First-principles data

formula & space group & system & functional & remark & result \\
\hline
Ag3 Pt1 & Pm-3m & under 2 GPa & OFR2 & doubtful & density of electronic states g(E) within roughly 0.2 eV on either side of the Fermi level 0.278 states/eV per atom \\
Ru1 Ta2 Ti2 & I4/mmm & using the Ti2Mo2Ru cell parameters & LDA & - & density of electronic states g(E) within roughly 0.2 eV on either side of the Fermi level 1.042 states/eV per atom \\
In1 Pd1 & Pm-3m & - & r2SCAN+rVV10 & - & density of electronic states g(E) within roughly 0.2 eV on either side of the Fermi level 0.309 states/eV per atom; average electron speed at the Fermi level 11.14 10⁵ m/s \\
Al2 B1 Lu1 Os2 & P4/mmm & - & HSE06 & - & density of electronic states g(E) within roughly 0.2 eV on either side of the Fermi level 0.259 states/eV per atom; VRH shear modulus G 105.0 GPa; E_VRH 262.9 GPa; c11 434.7 GPa; c12 97.42 GPa; c13 63.80 GPa \\
Pt1 Ru1 Sc1 Zr1 & F-43m & (001) biaxial strain, ε = +1% & SOGGA & - & density of electronic states g(E) within roughly 0.2 eV on either side of the Fermi level 0.682 states/eV per atom; average electron speed at the Fermi level 4.592 10⁵ m/s; average in-plane normal stress (+ tensile, − compressive) -0.297 GPa \\
MoVRuC & P-3m1 & - & PBEsol & - & density of electronic states g(E) within roughly 0.2 eV on either side of the Fermi level 0.709 states/eV per atom; VRH shear modulus G 117.5 GPa; E_VRH 309.0 GPa; c11 442.6 GPa; c12 145.6 GPa; c13 208.4 GPa \\
N1 Ta1 V3 & Pm-3m & - & PBEsol & - & density of electronic states g(E) within roughly 0.2 eV on either side of the Fermi level 1.059 states/eV per atom; directionally averaged bare plasma frequency 4.933 eV; ⟨ρλ⟩ (orientational average) 7.453 10⁻¹⁶ Ω m² \\
Cd2PbSSeTe & I4mm & - & r²SCAN & - & density of electronic states g(E) within roughly 0.2 eV on either side of the Fermi level 0.185 states/eV per atom \\
W2IrPt & Cmmm & - & HSE12s & - & density of electronic states g(E) within roughly 0.2 eV on either side of the Fermi level 0.461 states/eV per atom; average electron speed at the Fermi level 6.218 10⁵ m/s \\
copper monoxide & P42/mmc & - & LDA & - & density of electronic states g(E) within roughly 0.2 eV on either side of the Fermi level 0.561 states/eV per atom; average electron speed at the Fermi level 2.955 10⁵ m/s \\
In1 Ni1 Ti1 & P63/mmc & - & LDA & - & density of electronic states g(E) within roughly 0.2 eV on either side of the Fermi level 0.705 states/eV per atom \\
Pd2 Ta3 & I4/mmm & (001) biaxial strain, ε = +1% & PBEsol & - & density of electronic states g(E) within roughly 0.2 eV on either side of the Fermi level 0.706 states/eV per atom; average in-plane normal stress (+ tensile, − compressive) 2.925 GPa \\
Au1 In1 Sc2 & P4/mmm & under 1 GPa & r²SCAN & - & density of electronic states g(E) within roughly 0.2 eV on either side of the Fermi level 0.672 states/eV per atom \\
C1 Se2 Ta1 Ti1 & P3m1 & - & r2SCAN+D3(BJ) & - & density of electronic states g(E) within roughly 0.2 eV on either side of the Fermi level 0.330 states/eV per atom \\
Ag2 B1 Li6 & Fm-3m & - & HSE06 & - & density of electronic states g(E) within roughly 0.2 eV on either side of the Fermi level 0.368 states/eV per atom \\
As1 Te1 Y2 & R-3m & - & optB88-vdW & - & density of electronic states g(E) within roughly 0.2 eV on either side of the Fermi level 0.396 states/eV per atom; average electron speed at the Fermi level 5.862 10⁵ m/s \\
Ir1 Rh3 & Pm-3m & ε_[001] = -1.5%, uniaxial & LDA+SOC & - & density of electronic states g(E) within roughly 0.2 eV on either side of the Fermi level 1.240 states/eV per atom; average electron speed at the Fermi level 4.881 10⁵ m/s \\
YRhC2 & Amm2 & +2% uniaxial strain along [010] & PBEsol & - & density of electronic states g(E) within roughly 0.2 eV on either side of the Fermi level 0.210 states/eV per atom; average electron speed at the Fermi level 3.575 10⁵ m/s; total energy per atom referenced to zero strain 3.590 meV per atom; stress along the uniaxial loading direction (positive for tension) 4.446 GPa \\
Sc3Sb2 & R-3m & - & M06-SX & - & density of electronic states g(E) within roughly 0.2 eV on either side of the Fermi level 0.495 states/eV per atom \\
delafossite PdCoO2 & - & (10-10) biaxial strain, ε = -1.6% & HSEsol+SOC & - & density of electronic states g(E) within roughly 0.2 eV on either side of the Fermi level 0.071 states/eV per atom; total energy per atom referenced to zero strain 9.787 meV per atom; average in-plane normal stress (+ tensile, − compressive) -10.22 GPa \\
B2 C1 Cu1 Ni1 Y1 & I-4m2 & - & HSE06 & - & density of electronic states g(E) within roughly 0.2 eV on either side of the Fermi level 0.350 states/eV per atom \\
Co2 Ge1 In2 & P-3m1 & - & HSE06 & - & density of electronic states g(E) within roughly 0.2 eV on either side of the Fermi level 0.454 states/eV per atom; VRH shear modulus G 59.34 GPa; E_VRH 154.8 GPa; c11 212.4 GPa; c12 119.1 GPa; c13 94.43 GPa \\
Al1 Ti2 & P-62m & - & BLYP & - & density of electronic states g(E) within roughly 0.2 eV on either side of the Fermi level 0.776 states/eV per atom \\
Cu1 La1 Pd1 Zn1 & R3m & (11-20)-plane biaxial strain: -3.6%, cell clamped out of plane & r²SCAN & - & density of electronic states g(E) within roughly 0.2 eV on either side of the Fermi level 0.530 states/eV per atom; average electron speed at the Fermi level 5.271 10⁵ m/s; average in-plane normal stress (+ tensile, − compressive) -7.571 GPa \\